At the HSE12 level, the (101) surface of LaY5Al4 (P4/mmm) (10.5 Å film) (remark: doubtful) shows an average DOS within approximately ±0.2 eV of the Fermi level of 0.527 states/eV per atom. At the SG4 level, hexagonal ZnMoN$_{2}$ (P6$_{3}$mc, #186) shows an average DOS within approximately ±0.2 eV of the Fermi level of 0.036 states/eV per atom. At the DFT-LDA level, Ca3Ga2Ge2 (Immm) shows an average DOS within approximately ±0.2 eV of the Fermi level of 0.266 states/eV per atom. At the DFT (r2SCAN) level, monoclinic Ca$_{2}$Ag$_{3}$In$_{2}$(001) surface (C2/m, #12) (slab thickness = 19.6 Å) shows an average DOS within approximately ±0.2 eV of the Fermi level of 0.504 states/eV per atom. According to DFT (PBEsol), the (110) surface of Sc3Zn2In (P4/mmm) (11.7 Å film) has an average DOS within approximately ±0.2 eV of the Fermi level of 0.978 states/eV per atom. At the DFT (r2SCAN) level, the (100) surface of Pt5Sn (Cmmm) (10.0 Å film) shows an average DOS within approximately ±0.2 eV of the Fermi level of 0.696 states/eV per atom. According to WC, tetragonal PdIn$_{2}$ (I4/mcm, #140) (remark: doubtful) has an average DOS within approximately ±0.2 eV of the Fermi level of 0.367 states/eV per atom. According to r2SCAN+SOC, tetragonal RhCu$_{4}$Zn$_{5}$(101) surface (P4/mmm, #123) (slab thickness = 5.8 Å) has an average DOS within approximately ±0.2 eV of the Fermi level of 0.393 states/eV per atom. According to HISS, cubic BaCuSi(001) surface (P2$_{1}$3, #198) (slab thickness = 13.1 Å) has an average DOS within approximately ±0.2 eV of the Fermi level of 0.457 states/eV per atom. According to r2SCAN+rVV10, orthorhombic FeAl$_{5}$(001) surface (Pmma, #51) (slab thickness = 13.9 Å) has an average DOS within approximately ±0.2 eV of the Fermi level of 0.464 states/eV per atom. According to DFT (PBEsol), a (100) film of Ti6RuFe (about 11 Å thick ({110} on the underlying tetragonal axes)) has an average DOS within approximately ±0.2 eV of the Fermi level of 1.149 states/eV per atom. At the DFT (PBEsol) level, tetragonal Hf$_{5}$In(110) surface (P4/mmm, #123) (slab thickness = 6.6 Å) shows an average DOS within approximately ±0.2 eV of the Fermi level of 1.082 states/eV per atom. According to DFT (PBEsol), the (100) surface of PuCu2Si2 (I4/mmm) (7.9 Å film) (remark: not the ground state) has an average DOS within approximately ±0.2 eV of the Fermi level of 1.815 states/eV per atom, a spin polarization near the Fermi level of 82.48 % and a maximum local spin moment of 5.108 μ_B. At the hybrid DFT (HSE06) level, tetragonal AgIn$_{4}$(100) surface (I4/m, #87) (slab thickness = 10.3 Å) (remark: doubtful) shows an average DOS within approximately ±0.2 eV of the Fermi level of 0.291 states/eV per atom. At the DFT (PBEsol) level, a thin film exposing the (100) face of Ta$_{2}$WB$_{2}$ (~12 Å thick, indexed on the ordered crystal's axes, outermost Ta replaced by Mo) shows an average DOS within approximately ±0.2 eV of the Fermi level of 0.447 states/eV per atom. According to HSE03, an ultrathin sheet of rhombohedral InSb$_{2}$Te$_{4}$ (R$\bar{3}$m, #166) (thickness 1 layer) (remark: doubtful) has an average DOS within approximately ±0.2 eV of the Fermi level of 0.462 states/eV per atom.